First-principles data

According to TPSS, CaMgMn3O8 (Cm) (remark: doubtful: it includes the strain energy of another functional's geometry) has an energy of mixing from Ca2Mn3O8 and Mg2Mn3O8 in the C2/m structure of 16.89 meV/atom.